## tetragonal Fe3Co2Be (space group P4/mmm)
r2SCAN results
density: 7.48 g cm⁻³
energy relative to competing phases: 83 meV/atom
E_coh per atom: 4.67 eV per atom
total density of states (TDOS) at EF: 0.45 per eV per atom